DFT results

## monoclinic AlIn₂Sc₂N₅ (C2/m, #12)
DFT-PBE results
electron effective mass: 0.52 m0

## orthorhombic VCdAgO₄ (Pnma, #62), Cu dopant on an Ag site, 1 out of 4
PBE0 results
theoretical maximum gap around the Fermi energy: 3.166 eV
theoretical gap between the highest occupied and lowest unoccupied levels: 3.166 eV

## layered CoLiO₂, (112̄0) surface plane, 5.7 Å thick film
DFT-PBE results
vacuum work function: 4.39 eV
experiment: CoLiO2 (R-3m): work function 4.36 eV (p-type)

## monoclinic AlIn₂ScN₄ (Cm, #8), (010) surface plane, 6.8 Å thick film
DFT-r2SCAN results
average nearest-neighbor distance ⟨dNN⟩: 1.954 Å
geometric slab thickness excluding atomic radii: 5.463 Å
minimum nearest-neighbour distance: 1.800 Å

## InPd, (110)-oriented film, ~14 Å thick, outermost In replaced by Mg
DFT-PBEsol results
average nearest-neighbor distance ⟨dNN⟩: 2.754 Å
thickness excluding van der Waals radii: 11.54 Å
nearest-neighbour separation between a substitutional atom and the host film: 2.818 Å

## RuCu2 (I4/mmm), (001) surface, 11.6 Å film
DFT-PBEsol results
density of states within about 0.2 eV of the Fermi energy: 0.956 states/eV per atom

## Ti2GeSi3 (C2), (100) surface, 6.3 Å film
DFT-PBEsol results
theoretical VBM–CBM gap: 0.00 eV

## face-centered cubic Pt
DFT (LDA) results
density of states within about 0.4 eV of the Fermi energy: 1.542 states/eV per atom